DFT results

formula, theory, remark, result
CaMoO4(001) with a BaF2(111) overlayer, r²SCAN+rVV10, -, work of separation 0.738 J/m^2; shortest interatomic distance across the interface 2.26 Å; interfacial dipole shift -1.14 eV
I-42m Ag2BaGeS4(001) on Fm-3m BaTe(100), r²SCAN+rVV10, -, work of separation 0.575 J/m^2; shortest interatomic distance across the interface 3.07 Å; interfacial dipole shift 1.05 eV
bilayer TaReTe4, r²SCAN+rVV10, this method failed a lab check: work of separation, work of separation 0.343 J/m^2
R3c BiFeO3(11-20) on F-43m AlSb(110), r²SCAN+rVV10, -, work of separation 1.33 J/m^2; shortest interatomic distance across the interface 1.75 Å; interfacial dipole shift -1.46 eV
Cu2O(111) with a HoTe(100) overlayer, r²SCAN+rVV10, this method failed a lab check: work of separation, work of separation 2.43 J/m^2
ZrPtGe(100) with a CoSi2(110) overlayer, r²SCAN+rVV10, -, work of separation 3.85 J/m^2; shortest interatomic distance across the interface 2.42 Å; ΔΦ (CoSi2 relative to ZrPtGe) 1.37 eV
Cmcm YBO3(100) on I-42d CuAlS2(110), r²SCAN+rVV10, -, work of separation 1.21 J/m^2; shortest interatomic distance across the interface 1.78 Å; interfacial dipole shift -2.48 eV
tetragonal MoO2(101) with a NiTe2(0001) overlayer, r²SCAN+rVV10, -, work of separation 0.941 J/m^2; shortest interatomic distance across the interface 2.78 Å